crystal, system, functional, remark, result
low-density amorphous structure of InGaZnO4 at 5.53 grams per cubic centimetre, "O atom (bonded to 4 In; 3.24 Å from the defect) at an O vacancy holding two H (charge 0; as two H on metals; the missing O was bonded to 1 In, 1 Ga and 1 Zn; nearest metals Zn at 2.6 Å, In at 2.6 Å, Ga at 2.7 Å, Zn at 2.9 Å and Zn at 3.2 Å)", HSE06 on r2SCAN geometries, such values missed their lab check; a learned potential made the glass, C_Q(¹⁷O) 2.84 MHz
an isolated pair of neutral O and Sr atoms, lowest electronic state found, scalar-relativistic r2SCAN, -, highest occupied molecular orbital energy at a separation of 0.15 Å -4.38 eV; highest occupied molecular orbital energy at a separation of 0.2 Å -4.32 eV; highest occupied molecular orbital energy at a separation of 0.25 Å -4.42 eV; highest occupied molecular orbital energy at a separation of 0.3 Å -4.13 eV; highest occupied molecular orbital energy at a separation of 0.35 Å -3.54 eV; highest occupied molecular orbital energy at a separation of 0.4 Å -4.59 eV